Calculations on CH2CHCHCH2* dissociation to CH2CHCHCH* + H* on the HfN(100) surface exposing both Hf and N with RPBE//rev-vdW-DF2 (remark: not checked against measurements) yield a reaction energy (each species adsorbed separately) of 0.85 eV.